crystal  symmetry  case  theory  remark  result
Ag3CeBi2  P-3m1  -  HISS  -  calculated band-gap energy 0.00 eV
trigonal B₃N₂As  P3m1  at 6 GPa  GFN1-xTB (tight binding)  -  calculated E_g^dir 0.979 eV
hexagonal Ti₂PtPdGa₂  P6̄m2  at 12 GPa  N12  -  cell volume per atom 13.9 Å³/atom
rhombohedral Sr₂CoCu  R3m  -  MACE-MPA-0 (machine-learned potential)  without LO-TO splitting  highest phonon wavenumber at q = 0 (without LO–TO splitting) 210 cm-1
rhombohedral La₂CoNiO₆  R3̄  -  HISS  doubtful: the k-points may have missed a band edge, or a crossing of bands  calculated band-gap energy 2.45 eV
MnCr2Se4  P-1  -1% biaxial strain in the (001) plane  HISS  doubtful  cell volume per atom 20.5 Å³/atom
orthorhombic Sr₂GeO₄  Ama2  -  DFT (r2SCAN)  -  cell volume per atom 15.5 Å³/atom
rhombohedral CsFeF₆  R3̄m  -  DFT (PBEsol)  -  Voigt–Reuss–Hill shear modulus 5.24 GPa; aggregate Young's modulus Y (VRH) 13.88 GPa; elastic tensor component C11 22.85 GPa; elastic tensor component C12 9.63 GPa; elastic tensor component C13 5.87 GPa; elastic tensor component C33 30.35 GPa
orthorhombic MgCd₂Zn₃Te₆  Pmm2  -  DD-RSH-CAM  -  calculated E_g^dir 2.362 eV
tetragonal Mg₂ZnO₃  I4/mmm  uniaxial strain ε = -1.2% along [110]  GW (G0W0 from r2SCAN)  -  calculated E_g^dir 5.803 eV
tetragonal VTl₂F₄  I4/mmm  under biaxial strain of +0.8% in the (001) plane  PBEsol+DMFT  -  calculated band-gap energy 2.79 eV
antiperovskite Co₃MgC  -  -  DFT (r2SCAN)  doubtful: the cells may be in different spin or electronic states, so their differences needn't come from the stated change  D(E) averaged from about 0.4 eV below to about 0.4 eV above E_F 0.674 states/eV per atom
LaFe2Al  R-3m  -  DFT (PBEsol)  -  D(E) averaged from about 0.2 eV below to about 0.2 eV above E_F 0.858 states/eV per atom; mean Fermi velocity ⟨v_F⟩ 2.607 10⁵ m/s; spin polarization P close to the Fermi level -35.88 %; Voigt–Reuss–Hill shear modulus 36.84 GPa; aggregate Young's modulus Y (VRH) 97.04 GPa; elastic tensor component C11 178.8 GPa
trigonal KPbIrH₆  P3m1  -  DFT (PBEsol)  -  ε_s 22.3
Zn3CdS4  P63mc  -  DFT (r2SCAN)  -  cell volume per atom 20.9 Å³/atom
trigonal Ti₃TaZn₂  P3̄m1  -  PET-MAD-S 1.6 (machine-learned potential)  without LO-TO splitting  highest phonon wavenumber at q = 0 (without LO–TO splitting) 260 cm-1